First-principles data

ScWCr4 in F-43m, cubic, Mo atom occupying a W lattice site (Mo_W), doped with 25% molybdenum | vdW-DF3-opt2 | DOS within ~0.4 eV of E_F 0.752 states/eV per atom
Sr2Rh2GeSi in P4mm, tetragonal, neutral vacancy on the Rh sublattice (V_Rh), supercell size: 24 atoms | r2SCAN meta-GGA | DOS within ~0.4 eV of E_F 0.560 states/eV per atom
Fe6GeSi in P4/mmm, neutral C interstitial, 32-atom cell | r2SCAN meta-GGA | DOS within ~0.4 eV of E_F 0.592 states/eV per atom | degree of spin polarisation around E_F -19.77 % | net spin magnetisation per cell 54.64 Bohr magnetons | largest local magnetic moment (spin contribution) 2.537 Bohr magnetons
Ti2IrRhCo2Al2 in P-4m2, tetragonal | GGA-PBEsol | DOS within ~0.4 eV of E_F 0.578 states/eV per atom | degree of spin polarisation around E_F 30.32 % | largest local magnetic moment (spin contribution) 0.891 Bohr magnetons
Rh3InPbS2 in R-3m, neutral S vacancy, 28-atom cell | HSE06 hybrid DFT | DOS within ~0.4 eV of E_F 0.242 states/eV per atom
Ru3CoAl4 in P4/mmm | r²SCAN-L | DOS within ~0.4 eV of E_F 0.696 states/eV per atom
Mg2Pt6B in Fm-3m, cubic, Cd atom occupying a Mg lattice site (Cd_Mg), substitution level 1/8 | optPBE-vdW | DOS within ~0.4 eV of E_F 0.498 states/eV per atom
Ca4Cu in Pm-3m, cubic, neutral interstitial Ca (Ca_i), supercell size: 40 atoms | GGA-PBEsol (remark: doubtful: the cells may differ in a second way, such as a distortion that only some of them made, so their differences needn't come from the stated change) | DOS within ~0.4 eV of E_F 1.002 states/eV per atom
Ir3NiB3 in R-3, rhombohedral | SOGGA | DOS within ~0.4 eV of E_F 0.366 states/eV per atom
Hf4ZnInN2 in P-6m2, hexagonal | r2SCAN meta-GGA | DOS within ~0.4 eV of E_F 0.301 states/eV per atom
Ba3Sr2Ca in Cmmm, orthorhombic, neutral O interstitial defect (O_i), supercell size: 24 atoms | r2SCAN meta-GGA | DOS within ~0.4 eV of E_F 1.356 states/eV per atom
YNi3AlB in P6/mmm, hexagonal, neutral vacancy on the Ni sublattice (V_Ni), supercell size: 36 atoms | optPBE-vdW | DOS within ~0.4 eV of E_F 0.589 states/eV per atom
BaSr3Au6 in Amm2 | DFT-LDA | DOS within ~0.4 eV of E_F 0.423 states/eV per atom
NiAg2Cu5 in R3m, rhombohedral | r²SCAN+rVV10 | DOS within ~0.4 eV of E_F 0.439 states/eV per atom | degree of spin polarisation around E_F -26.63 % | largest local magnetic moment (spin contribution) 0.447 Bohr magnetons
La2Pd4Sb3As in P-4m2, neutral La vacancy, 30-atom cell | MS1 | DOS within ~0.4 eV of E_F 0.442 states/eV per atom
ScNiNO in Pmmm, neutral H interstitial, 32-atom cell | GGA-PBEsol | DOS within ~0.4 eV of E_F 0.336 states/eV per atom | net spin magnetisation per cell 0.072 Bohr magnetons | largest local magnetic moment (spin contribution) 1.123 Bohr magnetons
MoMnNi14 in P4/mmm, tetragonal, neutral Mn on the Ni site (Mn_Ni) (site 2 of 5), supercell size: 32 atoms | GGA-PBEsol | DOS within ~0.4 eV of E_F 1.414 states/eV per atom | degree of spin polarisation around E_F -7.99 % | net spin magnetisation per cell 15.77 Bohr magnetons | largest local magnetic moment (spin contribution) 3.219 Bohr magnetons
Au2In in I4/mmm, tetragonal | HSE06 hybrid DFT | DOS within ~0.4 eV of E_F 0.288 states/eV per atom
Hf3ZrO in Pm-3m, cubic, N atom occupying an O lattice site (N_O), substitution level 1/8 | OFR2 | DOS within ~0.4 eV of E_F 0.743 states/eV per atom
Ba2Pd6SiP in R-3m, rhombohedral, neutral interstitial Ba (Ba_i), supercell size: 30 atoms | r2SCAN meta-GGA | DOS within ~0.4 eV of E_F 0.372 states/eV per atom
ZnSn2 in I4/mcm, tetragonal, Ga atom occupying a Zn lattice site (Ga_Zn), substitution level 1/8 | GGA-PBEsol | DOS within ~0.4 eV of E_F 0.437 states/eV per atom
Sr2Pd(001) in Pnma, orthorhombic, 4.8 Å thick layer | GGA-PBEsol | DOS within ~0.4 eV of E_F 0.700 states/eV per atom
La2Pd4InAl3 in C222, orthorhombic, neutral Pd on the Al site (Pd_Al) (4-fold site), supercell size: 30 atoms | r2SCAN meta-GGA | DOS within ~0.4 eV of E_F 0.622 states/eV per atom
Ta4V2C3 in P3m1, trigonal, neutral vacancy on the Ta sublattice (v_Ta) (site 2 of 4), supercell size: 36 atoms | GGA-PBEsol | DOS within ~0.4 eV of E_F 0.563 states/eV per atom
UNi4Zn in F-43m, cubic | MS1 | DOS within ~0.4 eV of E_F 1.395 states/eV per atom
CoCu3Ni in Cm, monoclinic | r2SCAN meta-GGA (remark: doubtful: two programs disagree under PBEsol) | DOS within ~0.4 eV of E_F 0.611 states/eV per atom
La2Y2LuP5 in C2/m, monoclinic | DFT-LDA | DOS within ~0.4 eV of E_F 0.152 states/eV per atom
BaCuGa2 in Cmcm, orthorhombic | HSE06 hybrid DFT | DOS within ~0.4 eV of E_F 0.360 states/eV per atom
Pd9Au2Ag in P4/mmm, tetragonal, neutral N interstitial defect (N_i), supercell size: 24 atoms | BLYP | DOS within ~0.4 eV of E_F 1.055 states/eV per atom
CoNiCu2 in P-6m2, hexagonal, Zn atom occupying a Co lattice site (Zn_Co), doped with 25% zinc | GGA-PBEsol | DOS within ~0.4 eV of E_F 0.960 states/eV per atom | degree of spin polarisation around E_F -32.58 % | net spin magnetisation per cell 5.17 Bohr magnetons | largest local magnetic moment (spin contribution) 1.649 Bohr magnetons
L12 Ni3Ge, In atom occupying a Ge lattice site (In_Ge), substitution level 1/8 | optB86b-vdW | DOS within ~0.4 eV of E_F 0.791 states/eV per atom
BaCaMn2O5 in P4/mmm, tetragonal | r2SCAN meta-GGA (remark: not the ground state) | DOS within ~0.4 eV of E_F 0.172 states/eV per atom | degree of spin polarisation around E_F 99.41 % | largest local magnetic moment (spin contribution) 3.454 Bohr magnetons